Calculated properties

compound  method  remark  reaction energy relative to isolated adsorbed species, without coadsorbate interactions [eV]
elementary step *NO → *N + *O on Ru(0001)  r2SCAN+rVV10//rev-vdW-DF2  not checked against measurements  -2.66
surface step CH3C(CH2)CH3* + O* → CH3C(CH2)CH2* + OH* on the (321) face of molybdenum  RPBE//rev-vdW-DF2  not checked against measurements  -0.10